Computed values

crystal & case & theory & remark & result \\
\hline
oxygen interstitial close to the amorphous HfO$_2$/amorphous InGaZn$_4$O$_7$ interface & 4.3 Å into the amorphous HfO2 from interface 1, bonded to 2 Hf + 1 O at charge +2, bonded to 3 Hf at charge -2 & DFT-r2SCAN & one site in one model; one charge is only metastable; the glass itself may hold the carrier; not converged with the cell's size; the same calculation in HSE06 missed its lab check & thermodynamic transition level ε(+2/0) relative to the valence band maximum of amorphous InGaZn$_4$O$_7$ 0.04 eV; thermodynamic transition level ε(+1/0) relative to the valence band maximum of amorphous InGaZn$_4$O$_7$ -0.64 eV; thermodynamic transition level ε(0/-1) relative to the valence band maximum of amorphous InGaZn$_4$O$_7$ 1.48 eV \\
oxygen vacancy near the a-Al$_2$O$_3$/a-InGaZn$_4$O$_7$ interface & 2.6 Å into the amorphous InGaZn4O7 from interface 2, at a site bonded to 3 In & TASK & one site in one model; a metastable level in HSE06; the glass itself may hold the carrier; the same calculation in HSE06 missed its lab check & thermodynamic transition level ε(+1/0) relative to the valence band maximum of amorphous InGaZn$_4$O$_7$ 1.53 eV \\